{"compound": "amorphous InGaZnO4 of low density (4.75 g/cm³)", "system": "O atom (bonded to 2 In and 2 Zn; 3.46 Å from the defect) at interstitial H (charge +1; as a hydroxyl; nearest metals Zn at 2.4 Å, Ga at 2.5 Å, Ga at 2.6 Å, In at 2.8 Å and In at 3.0 Å)", "method": "DFT (r2SCAN)", "remark": "such values missed their lab check; a learned potential made the glass; includes a lasting rearrangement of the glass", "C_Q (e²qQ/h) of ¹⁷O [MHz]": 2.18, "electric field gradient asymmetry parameter": 0.73}